We ran rev-vdW-DF2 on MoP(PF3)2 adsorbed on the Mo/N-terminated (001) surface of β-Mo2N and found that its shortest Mo-N distance (adsorbate Mo, surface N) is 2.08 Å, its shortest Mo(adsorbate)–Mo(surface) bond length is 2.56 Å, its shortest F-Mo distance (adsorbate F, surface Mo) is 2.24 Å, its shortest P-Mo distance (adsorbate P, surface Mo) is 2.50 Å, its d_max(Mo-P) within the adsorbate is 2.53 Å and its d_max(F-P) within the adsorbate is 1.77 Å.